1. IrTi3O(110) (space group Cmcm, no. 63), slab thickness = 5.7 Å: DFT-r2SCAN (remark: doubtful: the cells may differ in a second way, such as a distortion that only some of them made, so their differences needn't come from the stated change) surface energy 1.97 J/m²
2. BeHgMgS3 (space group P3m1, no. 156): DFT-r2SCAN volume 20.9 Å³/atom
3. VLi3OF5 (space group P1, no. 1), scandium incorporated on the vanadium sublattice (Sc_V), 1 of 4 replaced: DD-RSH-CAM calculated highest occupied to lowest unoccupied eigenvalue gap 5.317 eV, total spin moment per cell 2 Bohr magnetons, largest local magnetic moment (spin contribution) 0.869 Bohr magnetons
4. RuPdGa2 (space group Fm-3m): DFT-HSE06 (remark: doubtful: it includes the strain energy of another functional's geometry) E_f -0.60 eV/atom
5. Sn3Sb6Te7Se5 (space group P1, no. 1): DFT-HSE06 calculated E_gap 0.48 eV
6. Ni3PtSi5 (space group P3m1, no. 156), palladium incorporated on the nickel sublattice (Pd_Ni) (next to 1 Pt and 7 Si), 1 of 12 replaced: DFT-r2SCAN ΔE_sub 0.46 eV
7. Rb2AgBiCl6 (space group I4/m), (100) surface, 14.6 Å film: DFT (LDA) conduction band minimum below the vacuum level 4.03 eV
8. SnPbZn2Te4 (space group P2/m, no. 10): DFT-r2SCAN E_f -0.28 eV/atom